DFT results

Q: What does DFT (PBEsol) give for Cs2LiInCl6 (P-3m1)?
A: The calculated minimum vertical band gap is 3.579 eV.

Task: estimate the hybrid DFT (HSE06) result for HgZnSSe (P3m1) (+1% biaxial strain in the (0001) plane).
Answer: calculated minimum vertical band gap 0.822 eV

Q: What does r2SCAN+rVV10 give for Z-phase TaCrN (P4/nmm) (-1.5% biaxial strain in the (001) plane)?
A: The DOS within ~0.2 eV of EF is 0.327 states/eV per atom, the energy difference ΔE with respect to the unstrained lattice is 13.47 meV per atom and the half-trace of the in-plane stress tensor (compression negative) is -13.44 GPa.

Task: estimate the DFT (r2SCAN) result for V5Zn (Cmmm) (on the lattice of V5Au).
Answer: DOS within ~0.2 eV of EF 0.999 states/eV per atom

Q: What does DFT-LDA give for KNa5O2S (Cm)?
A: The CBM effective mass is 0.30 m_0.

Q: What does SCAN+rVV10 give for Sn2GeSi5 (Cmm2)?
A: The harmonic mean of the directional hole effective masses is 0.169 m_0.

Task: estimate the r2SCAN+rVV10 result for YAg2In4 (P4/mmm) (on the lattice of ScAg2In4).
Answer: DOS within ~0.2 eV of EF 0.356 states/eV per atom

Task: estimate the DFT (PBEsol) result for CaCoMnGe2 (I-4m2).
Answer: DOS within ~0.2 eV of EF 0.506 states/eV per atom, degree of spin polarisation around EF -21.10 % and maximum local spin moment 2.394 μB

Task: estimate the PET-OMAD-S (machine-learned potential) result for Y4CS3 (I4/mmm).
Answer: ΔHf -1.76 eV per atom

Q: What does LDA+SOC give for Sc2GaAlN4 (P3m1)?
A: The cell volume per atom is 12.2 Å^3/atom.

Q: What does r2SCAN+D3(BJ) give for ZrSn2S4Se2 (Cm) (-0.75% biaxial strain in the (010) plane)?
A: The cell volume per atom is 24.0 Å^3/atom.

Task: estimate the SG4 result for Sr3PBr3 (Pm-3m).
Answer: ε(0) 11.2

Task: estimate the DFT-LDA result for tetragonal barium peroxide (+1.5% uniaxial strain along [110]).
Answer: energy difference ΔE with respect to the unstrained lattice 1.863 meV per atom and longitudinal stress in uniaxial tension (+) or compression (−) 2.517 GPa

Task: estimate the PET-OMat-S (machine-learned potential) result for V2Al (Cmcm).
Answer: cell volume per atom 14.0 Å^3/atom

Q: What does MACE-MPA-0 (machine-learned potential) give for elpasolite Cs2NaInBr6?
A: The ΔHf is -1.56 eV per atom.

Task: estimate the DFT (r2SCAN) result for Mg3Au4Al (P4/mmm).
Answer: cell volume per atom 17.1 Å^3/atom

Task: estimate the DFT (PBEsol) result for WFeCoSi (F-43m).
Answer: ΘD (elastic) 345.8 K

Task: estimate the DFT (PBEsol) result for ZnSiSe3 (R-3) (remark: doubtful).
Answer: one-third of the trace of the high-frequency dielectric tensor 10.24 and polarization-averaged long-wavelength refractive index 3.200

Q: What does DFT (PBEsol) give for RbNaLi2Se2 (P4mm)?
A: The ΘD (elastic) is 225.5 K.

Experimentally, KO4Cl (Pnma) has a band gap of 6.0 eV (approximate value).
Task: estimate the MS2 result for KO4Cl (I-42m).
Answer: calculated E_gap 6.33 eV

Task: estimate the SevenNet-0 (machine-learned potential) result for Ta5Mo (P-3m1).
Answer: bulk modulus B0 204 GPa

Task: estimate the GAM result for Ta3In (P4/mmm).
Answer: cell volume per atom 19.0 Å^3/atom

Q: What does hybrid DFT (HSE06) give for CdZn2S3 (I-4m2) (+1.5% biaxial strain in the (001) plane)?
A: The calculated minimum vertical band gap is 2.780 eV.

Q: What does DFT (PBEsol) give for Mg2TaO3 (P-3m1)?
A: The S-wave velocity of the polycrystalline material is 3.855 km/s and the ΘD (elastic) is 598.6 K.